Simulation summary

ωB97X-D3(BJ) gives gaseous Ru(CO)4(OH2)⁺ (doublet, cation of: aquatetracarbonylruthenium) a widest C–Ru–O angle of 168 degrees.